Calculated properties

At the r2SCAN level, In1 La5 Mg4 in P4/mmm shows a lanthanum 5d occupation number per atom of 2.6, a DOS-weighted average of E − EF over occupied La 5d states of -1.14 eV, a lanthanum 4f occupation number per atom of 0.1, a DOS-weighted average of E − EF over occupied La 4f states of -0.67 eV, an indium 5s occupation number per atom of 1.2 and a DOS-weighted average of E − EF over occupied In 5s states of -5.35 eV.
According to r2SCAN+U, Mn1 O13 Pb4 Sb3 in Cm has an antimony 5s occupation number per atom of 0.7, a mean energy of the filled antimony 5s states measured from the valence band edge of -9.21 eV, an antimony 5p occupation number per atom of 1.1, a mean energy of the filled antimony 5p states measured from the valence band edge of -5.84 eV, an oxygen 2p occupation number per atom of 5.0 and a mean energy of the filled oxygen 2p states measured from the valence band edge of -3.48 eV.